TiPb2S6 [#164] by PET-OMAD-S+D3(BJ) (machine-learned potential) => average volume per atom 20.4 A^3/atom
B2NAs [#156] by PET-OMat-S (machine-learned potential) => average volume per atom 9.9 A^3/atom